{"formula": "Al-substituting Cu at the [001] symmetric tilt Σ5 (310) grain boundary in CsCl-type NiAl", "case": "one solute atom per 0.78 nm²", "xc": "RPBE", "remark": "not checked against measurements", "Rice-Wang ΔW_sep per solute, most favorable free-surface site on either side of the fracture (< 0 embrittling) [eV]": 0.07}
{"formula": "amorphous InGaZnO4 of low density (5.53 g/cm³)", "case": "O atom (neighbours Ga at 1.92 Å (which has 4 O), Zn at 1.97 Å (4 O), Zn at 2.01 Å (4 O), In at 2.26 Å (6 O); 2.45 Å from the defect) at an O vacancy holding one H (charge -1; as H on metal; the missing O was bonded to 1 In and 2 Zn; nearest metals Zn at 1.2 Å, In at 1.9 Å, Zn at 2.1 Å, Ga at 3.1 Å and Zn at 3.7 Å)", "xc": "LAK ΔSCF on r2SCAN geometries", "remark": "not checked against measurements; a learned potential made the glass; metals trap two of the electrons, and in HSE06 such forms are almost never as stable as charge +1; includes a lasting rearrangement of the glass; without the cell's charged background, about 0.2 eV higher per unit of positive charge", "O 1s core-level binding energy shift relative to the O average in the defect-free film [eV]": -0.34}
{"formula": "the reaction Si2H6* → 2 SiH3* on Mo(110) precovered with 5.3 Cl per nm²", "case": "1.12 nm² cell", "xc": "harmonic transition-state theory on rev-vdW-DF2", "remark": "this method missed its lab check on clean surfaces' barriers; the layer rearranges into a higher form than its reference, and a lower one may exist", "log10 kb (s⁻¹ per site, unit coverages) at 300 °C": 1.7, "log10 of the reactive sticking coefficient at 300 °C, neglecting site blocking by the layer": 0.0}
{"formula": "fluorinated monoclinic HfO2(-111), with 18.3 F per nm²", "case": "Mo atom (bonded to 2 O and 2 Cl, and to F of the surface) of intact adsorbed MoO2Cl2, coverage 0.76 per nm²", "xc": "PBEsol ΔSCF on r2SCAN+rVV10 geometries", "remark": "its lab check passed, but had no case like this; the surface is metastable, as it has a lower form; its calibration, in a metal, may not carry over; a bond of the surface opens; less sure, as electrons probably drifted into a level that the hole pulls down; functionals disagree widely; less sure for a transition metal in a compound", "Mo 3d5/2 XPS peak position on a binding-energy scale zeroed at the adsorbate-free surface's vacuum level and calibrated with one measured line [eV]": 239.24}
{"formula": "Ga-Zn-O in the amorphous phase (Ga:Zn at. ratio 1:5)", "case": "Zn atom (neighbours O at 1.89, 1.95 and 1.99 Å; H at 1.66 Å; nearest metal Zn at 3.10 Å; 1.66 Å from the defect) at an O vacancy holding two H (charge 0; as two H on metals; the missing O was bonded to 4 Zn; nearest metals Zn at 1.7 Å, Zn at 1.8 Å, Zn at 2.8 Å, Zn at 2.9 Å and Zn at 3.7 Å)", "xc": "r²SCAN", "remark": "not checked against measurements; a learned potential made the glass; with the core hole its sign may differ", "Zn 1s binding energy shift without final-state effects, relative to the Zn average in the defect-free film [eV]": 0.22, "initial-state Zn 1s core-level shift (CLS) from the same atom's binding energy in the pristine structure [eV]": 0.05}
{"formula": "wurtzite GaN with As on 8.33% of the anion sites", "case": "stress-free, Ga48N44As4 cell, single domain", "xc": "r²SCAN", "remark": "not checked against measurements", "e33 [C/m²]": 0.69, "e31 [C/m²]": -0.31, "e15 [C/m²]": -0.22, "e31,f [C/m²]": -0.47}
{"formula": "bare Ru(0001)", "case": "reaction [C4H7O]* + Ru(tmm)(CO)3 → [C4H7O]Ru(tmm)(CO)2* + CO (Ru(tmm)(CO)3 = tricarbonyl(trimethylenemethane)ruthenium) at a full inhibitor layer of butanal (bound by butanal → C4H7O* + ½ H2; 3.8 per nm²), less one molecule per cell,, 1.57 nm² cell", "xc": "r2SCAN+rVV10", "remark": "not checked against measurements; from a constrained structure, not a true saddle", "apparent activation energy relative to the separated reactants [eV]": -0.85}
{"formula": "amorphous TiO2 with 4.1 OH per nm²", "case": "reaction [C6H6N]* + MoO2Cl2 → Cl* + [C6H6N]MoO2Cl at a full inhibitor layer of aniline (bound by aniline + OH* → C6H6N* + H2O; 2.7 per nm²), less one molecule per cell,, 1.46 nm² cell", "xc": "HSE06-D3(BJ)//r2SCAN+rVV10", "remark": "not checked against measurements; one patch of a glass that a learned potential made", "E(adsorbed products) − E(separated reactants) [eV]": -1.43}
{"formula": "Si dangling bond (backed by two O and one Si) with added NH2 near the interface of SiO2 on Si(110)", "case": "1.4 Å into the amorphous SiO2 from interface 1", "xc": "r²SCAN", "remark": "one site in one model; the site was built around H, so may be tight; a lower structure may be missing; not checked against measurements", "passivation reaction energy (negative if exothermic) exchanging atoms with N2 molecules and H2 molecules (Fermi level at mid-gap of Si) [eV]": -2.92, "reaction energy for passivation by NH₃ with release of 1/2 H₂ (EF at Si mid-gap, negative = exothermic) [eV]": -1.93}
{"formula": "corundum (Al₂O₃)", "case": "Ge-on-Al substitution, charge -2, spin 1/2, about C3 symmetry, nucleus: O with 3 Al at 1.80 to 1.88 Å and 1 Ge at 2.05 Å, 2.05 Å from the atom with the most spin, mean of 3 alike", "xc": "DD-PBE0 on HSE06 geometries", "remark": "this charge is never the stable one", "isotropic ¹⁷O HFCC [MHz]": 9.36, "b(¹⁷O) in A∥ = a + 2b [MHz]": -3.53, "¹⁷O nuclear quadrupole coupling e²Qq/h [MHz]": -2.49, "integrated spin magnetization in the atom's Voronoi volume [electrons]": 0.022}
{"formula": "rutile-type TiO₂ with 4 Si substituted for Ti per 8 formula units", "case": "one quasi-random cell, stress-free, space group Cm", "xc": "DD-PBE0 on r2SCAN+rVV10 geometries", "remark": "not checked against measurements", "calculated E_gap [eV]": 3.35}
{"formula": "reactant complex of the gas-phase ligand exchange Ni(acac)2 + BH3 → NiH(acac) + BH2OC(CH3)(CHC(CH3)(O))", "case": "triplet; acac: acetylacetonate", "xc": "PW6B95-D3(BJ)//ωB97X-D3(BJ)", "remark": "not checked against measurements; a ground state's spin is unsure", "relative enthalpy ΔH at 298 K (isolated reactants taken as zero) [kJ mol⁻¹]": -96.4}
{"formula": "the gas-phase ion-pair formation e⁻ + AlH3(CO) → AlH2(CO)⁺ + H⁻ + e⁻", "xc": "CCSD(T)//ωB97X-D3(BJ)", "remark": "not checked against measurements", "0 K thermochemical limit for the reaction [eV]": 9.38}
{"formula": "Ni(tmeda)(C2H4)Cl adsorbed on Ni(111)", "case": "tmeda: tetramethylethylenediamine", "xc": "rev-vdW-DF2", "remark": "some starts fell apart, so it may be short-lived", "d_min(Ni_ads-Ni_surf) [Å]": 2.33, "d_min(C–Ni), adsorbate C to surface Ni [Å]": 2.03, "d_min(Cl–Ni), adsorbate Cl to surface Ni [Å]": 2.29, "intra-adsorbate Ni–C bond length [Å]": 2.06, "r_max(C–C), adsorbate-internal bonds [Å]": 1.53, "intra-adsorbate Ni–N bond length [Å]": 2.13}
{"formula": "Si vacancy (V_Si) near the interface of a coherent Si₀.₅Ge₀.₅ film on Si(001)", "case": "0.7 Å into the Si from interface 1, at a site bonded to 1 Ge + 3 Si", "xc": "r²SCAN", "remark": "one site in one model; one charge is only metastable; the defect moves or rebonds away from this site; a nearby site is lower; a lower state of another sort isn't counted; the same calculation in HSE06 missed its lab check", "0/-1 CTL relative to the Si₀.₅Ge₀.₅ VBM [eV]": -0.45}
{"formula": "amorphous In2O3", "case": "In atom (bonded to 6 O; 3.81 Å from the defect) at an O vacancy holding one H (charge -1; as H on metal; the missing O was bonded to 3 In; nearest metals In at 2.1 Å, In at 2.4 Å, In at 2.5 Å, In at 3.2 Å and In at 3.6 Å)", "xc": "r²SCAN", "remark": "not checked against measurements; a learned potential made the glass; it may ionize in a larger cell; metals trap two of the electrons, and in HSE06 such forms are almost never as stable as charge +1; includes a lasting rearrangement of the glass; without the cell's charged background, about 0.2 eV higher per unit of positive charge; with the core hole its sign may differ", "In 1s binding energy shift without final-state effects, relative to the In average in the defect-free film [eV]": -0.35, "initial-state In 1s core-level shift (CLS) from the same atom's binding energy in the pristine structure [eV]": -0.05}
{"formula": "dissociative electron capture by gaseous AlHF₂ to give AlF₂⁻ and atomic hydrogen", "xc": "B2GP-PLYP-D3(BJ)//ωB97X-D3(BJ)", "remark": "not checked against measurements", "0 K thermochemical limit for the reaction [eV]": 1.68}
{"formula": "zinc-blende SiGe", "sg": "F-43m", "case": "interstitial Si, an ordered alloy, charge -1, spin 1/2, about C1 symmetry, nucleus: Si with 1 Si at 2.37 Å and 3 Ge at 2.41 to 2.42 Å, 2.92 Å from the atom with the most spin", "xc": "DD-PBE0 on HSE06 geometries", "remark": "the state is in doubt; probably depends on the cell's size; the isotropic part lacks core polarization", "²⁹Si Fermi contact term [MHz]": -116, "anisotropic HF interaction constant b for ²⁹Si (defined by A∥ = a + 2b) [MHz]": -2.44}
{"formula": "O-terminated TiN(111) (1 ML of O on the sites of the next N layer, with H on one third of the O atoms)", "case": "N atom (in C8H27MoN4; bonded to H, 2 C and Mo; donating 2 H bonds to O; one of 3 alike) of reacted Mo(NMe2)4 (turned into C8H27MoN4 (with H3 from the slab, on O)), coverage 1.08 per nm²", "xc": "r2SCAN ΔSCF on r2SCAN+rVV10 geometries", "remark": "not checked against measurements; an idealized termination; other products may be lower", "initial-state part of the N 1s shift (relative to N bonded to 2 C and Mo in gaseous Mo(NMe2)4, after adding the adsorbate-free surface's work function) [eV]": 1.70}
{"formula": "6-atom Cu cluster on the clean buckled-dimer Si(100)-p(2×2) surface", "case": "lowest form found, unreacted with the surface", "xc": "rev-vdW-DF2", "remark": "the same calculation in r2SCAN+rVV10 missed its lab check", "energy released per atom when isolated adatoms aggregate into the cluster (positive if exothermic) [eV]": 0.37, "formation energy per atom relative to the bulk metal [eV]": 0.36, "per-atom atomisation energy of the adsorbed cluster into gas-phase atoms, leaving the clean slab [eV]": 3.24, "fragmentation energy into adsorbed clusters of 4 and 2 atoms [eV]": 0.89, "fragmentation energy into adsorbed clusters of 3 and 3 atoms [eV]": 0.75}
{"formula": "elementary step RuHCl(CO)₃(ads) + H(ads) → RuCl(CO)₃(ads) + H₂(ads) on the Al-terminated (100) surface of RuAl", "xc": "optB88-vdW//rev-vdW-DF2", "remark": "the same calculation in rev-vdW-DF2 missed its lab check", "activation barrier from reactants adsorbed at infinite separation [eV]": 1.25}
{"formula": "P substituting for Al at the NiAl(110)/Ta-terminated WC-type TaN(0001) coincidence interface", "case": "substituting on the most open Al site, one solute atom per 1.51 nm², matched at 13:20 surface cells, rotated by 16.1°, TaN strained by 1.5% and -0.6%", "xc": "r²SCAN", "remark": "not checked against measurements; an idealized interface, with no sites tried inside the TaN", "E_seg relative to a substitutional site in bulk NiAl (negative if bound) [eV]": -0.76}
{"formula": "β-Ga₂O₃", "sg": "C2/m", "case": "Mn-on-Ga substitution, in its lowest form at each charge", "xc": "r²SCAN", "remark": "not checked against measurements", "V_rel (q = 0) [Å³]": 1.3}
{"formula": "adsorbed [Ir(acac)3] on the (111) surface of iridium", "case": "acac: acetylacetonate", "xc": "detailed balance with unit sticking on optB88-vdW//rev-vdW-DF2", "remark": "the same calculation in rev-vdW-DF2 missed its lab check on binding energies", "log10(k_des/s⁻¹) at 200 °C": -1.2, "log10(k_des/s⁻¹) at 300 °C": 3.0, "log10(k_des/s⁻¹) at 400 °C": 5.9}